Compound & Case & Functional & Remark & Result \\
\hline
OSG (SiCOH) with one methyl group per three Si atoms (modeled as Si$_{30}$C$_{10}$O$_{55}$H$_{30}$) & one Ne atom & transition-state theory on PBE0-D3(BJ) on r²SCAN+rVV10 geometries & not checked against measurements; the glass is a bond-switching model; uncertain by an order of magnitude or more; a real film may be far more permeable & log₁₀[P/(mol m⁻¹ s⁻¹ Pa⁻¹)] for the dilute gas at 25 °C, 5-cell median -17.5; log₁₀[P/(mol m⁻¹ s⁻¹ Pa⁻¹)] for the dilute gas at 200 °C, 5-cell median -15.9; log₁₀[P/(mol m⁻¹ s⁻¹ Pa⁻¹)] for the dilute gas at 400 °C, 5-cell median -15.1 \\
a-C:H with 36 at.% H (modeled as C$_{96}$H$_{54}$) & one NH3 molecule & transition-state theory on PBE0-D3(BJ) on r²SCAN+rVV10 geometries & not checked against measurements; the glass is a bond-switching model; for the intact gas, which may also react with the glass; uncertain by an order of magnitude or more; a real film may be far more permeable & log₁₀[P/(mol m⁻¹ s⁻¹ Pa⁻¹)] for the dilute gas at 200 °C, 5-cell median -32.6; log₁₀[P/(mol m⁻¹ s⁻¹ Pa⁻¹)] for the dilute gas at 400 °C, 5-cell median -27.4 \\
a-GeS$_2$ & one Ar atom, in the limiting constriction of one cell, whose centre lies 2.17 Å from the nearest atom of the undistorted network, shortest contact 3.23 Å for Ar···S & transition-state theory on r²SCAN+rVV10 & not checked against measurements; a learned potential made the glass; the top is approximate, as no saddle converged; uncertain by an order of magnitude or more; a real film may be far more permeable & log₁₀[P/(mol m⁻¹ s⁻¹ Pa⁻¹)] (that cell, dilute gas, 25 °C) -23.6; log₁₀[P/(mol m⁻¹ s⁻¹ Pa⁻¹)] (that cell, dilute gas, 200 °C) -20.0; log₁₀[P/(mol m⁻¹ s⁻¹ Pa⁻¹)] (that cell, dilute gas, 400 °C) -18.1 \\
amorphous SiO$_2$ containing one OH for every six silicon atoms (simulated as Si$_{36}$O$_{75}$H$_6$) & one Kr atom, in the ring of 7 Si and 7 O forming one cell's limiting constriction, whose centre lies 2.16 Å from the nearest atom of the undistorted network, shortest contact 2.75 Å for Kr···O & transition-state theory on r²SCAN+rVV10 & not checked against measurements; the glass is a bond-switching model; may hold only below about 10^5 Pa; uncertain by an order of magnitude or more; a real film may be far more permeable & log₁₀[P/(mol m⁻¹ s⁻¹ Pa⁻¹)] (that cell, dilute gas, 25 °C) -37.3 \\
H-free a-SiO_xC_y with 9 at.% C (cell composition Si$_{42}$C$_{10}$O$_{64}$) & one CO2 molecule & transition-state theory on PBE0-D3(BJ) on r²SCAN+rVV10 geometries & not checked against measurements; the glass is a bond-switching model; may hold only below about 10^3 Pa; for the intact gas, which may also react with the glass; uncertain by an order of magnitude or more; a real film may be far more permeable; in some cells one of the path's saddles is unconfirmed, so the barrier may be too low & log₁₀[P/(mol m⁻¹ s⁻¹ Pa⁻¹)] for the dilute gas at 25 °C, 5-cell median -23.6 \\
Si$_{27}$C$_{18}$O$_{45}$H$_{54}$ supercell representing low-k OSG (SiCOH) with 2 terminal methyls per 3 Si & one Xe atom & transition-state theory on PBE0-D3(BJ) on r²SCAN+rVV10 geometries & not checked against measurements; the glass is a bond-switching model; uncertain by an order of magnitude or more; a real film may be far more permeable; in some cells the top is approximate, as no saddle converged, or one of the path's saddles is unconfirmed, so the barrier may be too low, or a lower path may be missing & log₁₀[P/(mol m⁻¹ s⁻¹ Pa⁻¹)] for the dilute gas at 25 °C, 5-cell median -20.9; log₁₀[P/(mol m⁻¹ s⁻¹ Pa⁻¹)] for the dilute gas at 200 °C, 5-cell median -18.4; log₁₀[P/(mol m⁻¹ s⁻¹ Pa⁻¹)] for the dilute gas at 400 °C, 5-cell median -17.1 \\
SiO$_2$ (amorphous, ordinary density, from bond switching) & one Ar atom, in the ring of 7 Si and 7 O forming one cell's limiting constriction, whose centre lies 2.33 Å from the nearest atom of the undistorted network, shortest contact 2.58 Å for Ar···O & transition-state theory on r²SCAN+rVV10 & this method missed its lab check on average over such films; the glass is a bond-switching model; uncertain by an order of magnitude or more; this model of silica is too open, and so too permeable & log₁₀[P/(mol m⁻¹ s⁻¹ Pa⁻¹)] (that cell, dilute gas, 25 °C) -29.1; log₁₀[P/(mol m⁻¹ s⁻¹ Pa⁻¹)] (that cell, dilute gas, 200 °C) -23.6; log₁₀[P/(mol m⁻¹ s⁻¹ Pa⁻¹)] (that cell, dilute gas, 400 °C) -20.8; log₁₀[P/(mol m⁻¹ s⁻¹ Pa⁻¹)] (that cell, dilute gas, 900 °C) -17.9 \\
P-doped silica glass (PSG, atomic P/Si = 1/8, Si$_{32}$P$_4$O$_{74}$ supercell) & one NH3 molecule & transition-state theory on PBE0-D3(BJ) on r²SCAN+rVV10 geometries & not checked against measurements; the glass is a bond-switching model; may hold only below about 10^3 Pa; uncertain by an order of magnitude or more; a real film may be far more permeable; in some cells a lower path may be missing & log₁₀[P/(mol m⁻¹ s⁻¹ Pa⁻¹)] for the dilute gas at 25 °C, 5-cell median -20.0 \\
a-Nb$_2$O$_5$ & one Ar atom & transition-state theory on r²SCAN+rVV10 & not checked against measurements; a learned potential made the glass; uncertain by an order of magnitude or more; a real film may be far more permeable; in some cells the top is approximate, as no saddle converged & log₁₀[P/(mol m⁻¹ s⁻¹ Pa⁻¹)] for the dilute gas at 25 °C, 5-cell median -53.4; log₁₀[P/(mol m⁻¹ s⁻¹ Pa⁻¹)] for the dilute gas at 200 °C, 5-cell median -39.0; log₁₀[P/(mol m⁻¹ s⁻¹ Pa⁻¹)] for the dilute gas at 400 °C, 5-cell median -31.6 \\
hydrogenated amorphous silicon carbonitride (a-SiCN:H, 39 at.% H, Si$_{36}$N$_{22}$C$_{28}$H$_{54}$ cell) & one HF molecule, at the limiting aperture of a single model cell, centered 2.38 Å from the closest atom of the undeformed glass, with a nearest contact of 1.96 Å from diffusant H to network H & transition-state theory on r²SCAN+rVV10 & not checked against measurements; the glass is a bond-switching model; for the intact gas, which may also react with the glass; the barrier is only a lower bound for its path; the top is approximate, as no saddle converged; uncertain by an order of magnitude or more; a real film may be far more permeable & log₁₀[P/(mol m⁻¹ s⁻¹ Pa⁻¹)] (that cell, dilute gas, 200 °C) -11.0; log₁₀[P/(mol m⁻¹ s⁻¹ Pa⁻¹)] (that cell, dilute gas, 400 °C) -11.6 \\
a-Si:H with 10 at.% H (H$_{12}$Si$_{108}$ model) & one Ar atom & transition-state theory on rev-vdW-DF2 on r²SCAN+rVV10 geometries & not checked against measurements; a learned potential made the glass; uncertain by an order of magnitude or more; a real film may be far more permeable & log₁₀[P/(mol m⁻¹ s⁻¹ Pa⁻¹)] for the dilute gas at 25 °C, 5-cell median -79.2; log₁₀[P/(mol m⁻¹ s⁻¹ Pa⁻¹)] for the dilute gas at 200 °C, 5-cell median -55.2; log₁₀[P/(mol m⁻¹ s⁻¹ Pa⁻¹)] for the dilute gas at 400 °C, 5-cell median -43.1 \\
a-Si$_4$O$_5$N$_2$ & one H2 molecule, at the migration bottleneck of one glass model, inside a ring with 7 Si, 1 N and 6 O members, centred 1.79 Å from the nearest atom before gas insertion, tightest contact 2.20 Å from guest H to host O & transition-state theory on r²SCAN+rVV10 & not checked against measurements; a learned potential made the glass; uncertain by an order of magnitude or more; a real film may be far more permeable & log₁₀[P/(mol m⁻¹ s⁻¹ Pa⁻¹)] (that cell, dilute gas, 25 °C) -28.9; log₁₀[P/(mol m⁻¹ s⁻¹ Pa⁻¹)] (that cell, dilute gas, 200 °C) -22.9; log₁₀[P/(mol m⁻¹ s⁻¹ Pa⁻¹)] (that cell, dilute gas, 400 °C) -19.9; log₁₀[P/(mol m⁻¹ s⁻¹ Pa⁻¹)] (that cell, dilute gas, 900 °C) -16.7 \\
OSG network (SiCOH) of composition Si$_{32}$C$_{16}$O$_{48}$H$_{32}$ whose bridging units are 25% CH$_2$ & one NH3 molecule & transition-state theory on rev-vdW-DF2 on r²SCAN+rVV10 geometries & not checked against measurements; the glass is a bond-switching model; may hold only below about 10^4 Pa; uncertain by an order of magnitude or more; a real film may be far more permeable; in some cells a lower path may be missing, or the top is approximate, as no saddle converged, or what the saddle joins is unconfirmed & log₁₀[P/(mol m⁻¹ s⁻¹ Pa⁻¹)] for the dilute gas at 25 °C, 5-cell median -23.9 \\
a-AlN & one H2 molecule & transition-state theory on rev-vdW-DF2 on r²SCAN+rVV10 geometries & not checked against measurements; a learned potential made the glass; for the intact gas, which may also react with the glass; may be too low, as a cell with no path isn't counted; uncertain by an order of magnitude or more; a real film may be far more permeable & log₁₀[P/(mol m⁻¹ s⁻¹ Pa⁻¹)] for the dilute gas at 25 °C, 4-cell median -86.4; log₁₀[P/(mol m⁻¹ s⁻¹ Pa⁻¹)] for the dilute gas at 200 °C, 4-cell median -59.5; log₁₀[P/(mol m⁻¹ s⁻¹ Pa⁻¹)] for the dilute gas at 400 °C, 4-cell median -46.0 \\
Si$_{36}$F$_8$O$_{68}$ model of FSG (SiOF) containing 7 atom % F & one Cl2 molecule & transition-state theory on PBE0-D3(BJ) on r²SCAN+rVV10 geometries & not checked against measurements; the glass is a bond-switching model; may hold only below about 10^4 Pa; uncertain by an order of magnitude or more; a real film may be far more permeable & log₁₀[P/(mol m⁻¹ s⁻¹ Pa⁻¹)] for the dilute gas at 25 °C, 5-cell median -34.5 \\
borosilicate glass with four B to 15 Si (modelled as Si30B8O72) & one Ar atom & transition-state theory on PBE0-D3(BJ) on r²SCAN+rVV10 geometries & not checked against measurements; the glass is a bond-switching model; uncertain by an order of magnitude or more; a real film may be far more permeable & log₁₀[P/(mol m⁻¹ s⁻¹ Pa⁻¹)] for the dilute gas at 200 °C, 5-cell median -24.8; log₁₀[P/(mol m⁻¹ s⁻¹ Pa⁻¹)] for the dilute gas at 400 °C, 5-cell median -21.6; log₁₀[P/(mol m⁻¹ s⁻¹ Pa⁻¹)] for the dilute gas at 900 °C, 5-cell median -18.4 \\